[rev-vdW-DF2] hexagonal MoSeTe [P-6m2]: lattice parameter a = 3.423 Å, c-axis length = 27.20 Å, crystallographic density D_x = 7.279 g cm⁻³, mean distance to the closest neighbouring atom = 2.627 Å, smallest first-neighbour distance of tellurium = 2.719 Å, first-shell Te bond distance (max.) = 2.728 Å